Computed values

At the r²SCAN on r²SCAN+rVV10 geometries level, the reaction Y-O + NH3 → Y-NH2 + H-O of one molecule with one Y-O bond in vitreous Y₂Si₂O₇ (at a representative 2.3 Å Y–O bond, with the attacked Y coordinated by 7 O, and the leaving O by 1 Si and 3 Y at 98°, 105° and 129° to that bond) (remark: the same calculation in r2SCAN+rVV10 missed its lab check on reaction energies; a learned potential made the glass; other bonds change too; the search is unsure in glasses with a metal; the attacked bond doesn't fully break) shows a reaction energy (from the free gas and the empty glass, negative if favourable) of 2.21 eV. According to r²SCAN+rVV10, Si-Ce co-doped Pbcn HfO₂ (3.12 cat.% Si, 3.12 cat.% Ce) (σ = 0, single SQS configuration, Hf₃₀SiCeO₆₄) has an effective coordination number of O of 2.9 and a mean bond length of O of 2.069 Å.